First-principles data

1. Cu$_3$Au$_2$Zn$_8$ [Cmmm]: r2SCAN meta-GGA mean net atomic charge of Cu from Bader analysis -0.26 e, mean net atomic charge of Au from Bader analysis -0.83 e, mean net atomic charge of Zn from Bader analysis 0.30 e
2. Sr$_2$Ca$_6$Pt [Fm-3m]: r2SCAN meta-GGA mean net atomic charge of Sr from Bader analysis 0.75 e, mean net atomic charge of Ca from Bader analysis 0.32 e, mean net atomic charge of Pt from Bader analysis -3.45 e
3. Zr$_4$SnN$_2$S [P-6m2]: r2SCAN meta-GGA mean net atomic charge of Zr from Bader analysis 1.62 e, mean net atomic charge of Sn from Bader analysis -1.05 e, mean net atomic charge of N from Bader analysis -2.00 e, mean net atomic charge of S from Bader analysis -1.46 e
4. Pt9InSb2 [P4/mmm]: r2SCAN meta-GGA mean net atomic charge of Pt from Bader analysis -0.36 e, mean net atomic charge of In from Bader analysis 1.13 e, mean net atomic charge of Sb from Bader analysis 1.07 e
5. Rb$_3$SeI [Pnma]: r2SCAN+rVV10 mean net atomic charge of Rb from Bader analysis 0.78 e, mean net atomic charge of Se from Bader analysis -1.51 e, mean net atomic charge of I from Bader analysis -0.83 e
6. Y$_6$Mg$_{23}$Co [Fm-3m]: r2SCAN meta-GGA mean net atomic charge of Y from Bader analysis 1.35 e, mean net atomic charge of Mg from Bader analysis -0.23 e, mean net atomic charge of Co from Bader analysis -2.69 e
7. La$_5$PtGe$_2$ [Pbam]: r2SCAN meta-GGA mean net atomic charge of La from Bader analysis 1.22 e, mean net atomic charge of Pt from Bader analysis -2.22 e, mean net atomic charge of Ge from Bader analysis -1.94 e
8. MnCo$_3$ [P4/mmm]: r2SCAN meta-GGA mean net atomic charge of Mn from Bader analysis 0.45 e, mean net atomic charge of Co from Bader analysis -0.15 e
9. Ca$_2$PtO$_4$ [Imma]: r2SCAN meta-GGA mean net atomic charge of Ca from Bader analysis 1.56 e, mean net atomic charge of Pt from Bader analysis 1.54 e, mean net atomic charge of O from Bader analysis -1.17 e
10. Ni$_8$ZnSi$_2$ [Immm]: r2SCAN meta-GGA mean net atomic charge of Ni from Bader analysis -0.16 e, mean net atomic charge of Zn from Bader analysis 0.29 e, mean net atomic charge of Si from Bader analysis 0.51 e
11. Y$_2$ZnGe$_3$ [Pnma]: r2SCAN meta-GGA mean net atomic charge of Y from Bader analysis 1.65 e, mean net atomic charge of Zn from Bader analysis 0.04 e, mean net atomic charge of Ge from Bader analysis -1.11 e
12. TiMn$_4$Sn [F-43m]: r2SCAN meta-GGA mean net atomic charge of Ti from Bader analysis 1.25 e, mean net atomic charge of Mn from Bader analysis -0.22 e, mean net atomic charge of Sn from Bader analysis -0.37 e
13. Fr$_2$AgScF$_6$ [Fm-3m]: r2SCAN meta-GGA mean net atomic charge of Fr from Bader analysis 0.94 e, mean net atomic charge of Ag from Bader analysis 0.80 e, mean net atomic charge of Sc from Bader analysis 2.22 e, mean net atomic charge of F from Bader analysis -0.82 e
14. Ba2NiIrIn4 [Amm2]: r2SCAN meta-GGA mean net atomic charge of Ba from Bader analysis 1.19 e, mean net atomic charge of Ni from Bader analysis -0.69 e, mean net atomic charge of Ir from Bader analysis -1.40 e, mean net atomic charge of In from Bader analysis -0.07 e
15. Ti$_3$O [P-31c]: r2SCAN meta-GGA mean net atomic charge of Ti from Bader analysis 0.49 e, mean net atomic charge of O from Bader analysis -1.48 e
16. protactinium(IV) bromide [I4$_1$/amd]: r2SCAN+rVV10 mean net atomic charge of Pa from Bader analysis 2.34 e, mean net atomic charge of Br from Bader analysis -0.58 e
17. La$_3$MgCo [C2/m]: r2SCAN meta-GGA mean net atomic charge of La from Bader analysis 0.76 e, mean net atomic charge of Mg from Bader analysis -0.80 e, mean net atomic charge of Co from Bader analysis -1.48 e
18. C$_8$H$_{16}$N$_4$S$_2$ [C2/c]: r2SCAN+rVV10 mean net atomic charge of C from Bader analysis 0.31 e, mean net atomic charge of H from Bader analysis 0.14 e, mean net atomic charge of N from Bader analysis -1.19 e, mean net atomic charge of S from Bader analysis 0.00 e
19. La10RuAl3 [P63/mmc]: r2SCAN meta-GGA mean net atomic charge of La from Bader analysis 0.63 e, mean net atomic charge of Ru from Bader analysis -1.97 e, mean net atomic charge of Al from Bader analysis -1.39 e
20. TiTa$_5$ [Cmmm]: r2SCAN meta-GGA mean net atomic charge of Ti from Bader analysis 1.00 e, mean net atomic charge of Ta from Bader analysis -0.20 e
21. Sr$_2$Cu$_3$ [P-3m1]: r2SCAN+rVV10 mean net atomic charge of Sr from Bader analysis 0.82 e, mean net atomic charge of Cu from Bader analysis -0.55 e
22. Au6CuMg [#123]: r2SCAN meta-GGA mean net atomic charge of Mg from Bader analysis 1.65 e, mean net atomic charge of Cu from Bader analysis 0.40 e, mean net atomic charge of Au from Bader analysis -0.34 e
23. PtPb2Cl6 [#14]: r2SCAN+rVV10 mean net atomic charge of Pb from Bader analysis 1.37 e, mean net atomic charge of Pt from Bader analysis 0.60 e, mean net atomic charge of Cl from Bader analysis -0.56 e
24. TlErCr$_2$O$_8$ [P-3m1]: r2SCAN meta-GGA mean net atomic charge of Tl from Bader analysis 0.91 e, mean net atomic charge of Er from Bader analysis 2.30 e, mean net atomic charge of Cr from Bader analysis 2.22 e, mean net atomic charge of O from Bader analysis -0.96 e